Computed values

formula & symmetry & case & functional & remark & result \\
\hline
zirconium molybdenum sulfide (ZrMoS4) & Pmmn & +1.2% uniaxial strain along [100] & PBEsol+DMFT & - & max. long-lived d moment (PM state) 0.363 μ_B; instantaneous d-shell moment (maximum over sites) 1.781 μ_B; quasiparticle mass enhancement factor m*/mb 1.162 \\
intermetallic PtNi3 & R-3m & +3% shear strain between [1-100] and [0001] & PBEsol+DMFT & - & max. long-lived d moment (PM state) 0.432 μ_B; instantaneous d-shell moment (maximum over sites) 1.057 μ_B; quasiparticle mass enhancement factor m*/mb 2.552 \\
silver chromium nickel sulfide (AgCr4NiS8) & F-43m & - & PBEsol+DMFT & - & max. long-lived d moment (PM state) 2.762 μ_B; instantaneous d-shell moment (maximum over sites) 3.082 μ_B \\
intermetallic Ni2PtMn & P4/mmm & on the lattice of Ni2PtPd & PBEsol+DMFT & - & max. long-lived d moment (PM state) 3.778 μ_B; instantaneous d-shell moment (maximum over sites) 3.901 μ_B \\
manganese nickel copper nitride (MnNi2CuN) & P4/mmm & - & PBEsol+DMFT & not the ground state & max. long-lived d moment (PM state) 3.447 μ_B; instantaneous d-shell moment (maximum over sites) 3.620 μ_B \\
manganese zinc selenide (MnZn3Se4) & P-42m & - & PBEsol+DMFT & - & max. long-lived d moment (PM state) 4.804 μ_B; instantaneous d-shell moment (maximum over sites) 4.824 μ_B \\
WMoVCrC2 & P4mm & on the lattice of NbMoVCrC2 & PBEsol+DMFT & - & max. long-lived d moment (PM state) 0.169 μ_B; instantaneous d-shell moment (maximum over sites) 1.923 μ_B; quasiparticle mass enhancement factor m*/mb 1.162 \\
tungsten niobium silicide (WNb2Si2) & P4/mbm & - & PBEsol+DMFT & - & max. long-lived d moment (PM state) 0.000 μ_B; instantaneous d-shell moment (maximum over sites) 1.705 μ_B; quasiparticle mass enhancement factor m*/mb 1.053 \\
SnTi3CGe3 & P3m1 & - & PBEsol+DMFT & - & max. long-lived d moment (PM state) 0.224 μ_B; instantaneous d-shell moment (maximum over sites) 1.637 μ_B; quasiparticle mass enhancement factor m*/mb 1.216 \\
AgPd2Sn & P4/mmm & - & PBEsol+DMFT & - & max. long-lived d moment (PM state) 0.016 μ_B; instantaneous d-shell moment (maximum over sites) 0.643 μ_B; quasiparticle mass enhancement factor m*/mb 1.014 \\
calcium nickel arsenide (CaNi2As2) & I4/mmm & on the lattice of CaRu2As2 & PBEsol+DMFT & - & max. long-lived d moment (PM state) 0.068 μ_B; instantaneous d-shell moment (maximum over sites) 0.977 μ_B; quasiparticle mass enhancement factor m*/mb 1.304 \\
iron cobalt nitride (Fe7CoN2) & I4/mmm & - & PBEsol+DMFT & - & max. long-lived d moment (PM state) 2.752 μ_B; instantaneous d-shell moment (maximum over sites) 2.906 μ_B \\
intermetallic PdRhIn2 & Fm-3m & - & PBEsol+DMFT & - & max. long-lived d moment (PM state) 0.064 μ_B; instantaneous d-shell moment (maximum over sites) 1.107 μ_B; quasiparticle mass enhancement factor m*/mb 1.074 \\
intermetallic ReRh2 & Cmcm & - & PBEsol+DMFT & - & max. long-lived d moment (PM state) 0.062 μ_B; instantaneous d-shell moment (maximum over sites) 1.288 μ_B; quasiparticle mass enhancement factor m*/mb 1.099 \\
tungsten molybdenum carbide (W2MoC3) & Cm & - & PBEsol+DMFT & - & max. long-lived d moment (PM state) 0.000 μ_B; instantaneous d-shell moment (maximum over sites) 1.700 μ_B; quasiparticle mass enhancement factor m*/mb 1.020 \\
intermetallic MnAu5 & P-62m & at 3 GPa & PBEsol+DMFT & - & max. long-lived d moment (PM state) 3.909 μ_B; instantaneous d-shell moment (maximum over sites) 3.987 μ_B \\